pristine (10-10) face of AlN, ordered monolayer of the phosphonic acid C11H26NO3P (R-PO(OH)2 → RPO3H* + H*, R = 11-aminoundecyl, H* on a surface anion), 1-molecule cell, 3.24 molecules/nm² by rev-vdW-DF2 (remark: protons moved, so the layer isn't quite the equation's product) => n(gauche) for the tail bonds 0 per cell, ⟨N_bonds⟩ (molecule–surface) 2 per molecule, average adsorbate–substrate bond length d(O–Al) 1.76 Å